Calculations on a surface Zn atom (bonded to 4 O; 2.6 Å below the adsorbate-free surface's top heavy atom) beside reacted Zr(NEtMe)4 (turned into C12H33N4Zr (with H from the slab, on Ga and O)) on amorphous InGaZnO4 surface at a coverage of 6.9 OH per nm² (coverage 0.43 per nm²) with HSE06 ΔSCF on r²SCAN+rVV10 geometries (remark: its lab check passed, but had no case like this; one small patch, and a learned potential made the glass; the surface is metastable, as it has a lower form; its calibration, in a metal, may not carry over; other products may be lower) yield a core-level Zn 2p3/2 binding energy (from the vacuum level of the adsorbate-free surface, calibrated to one measured line) of 1026.24 eV.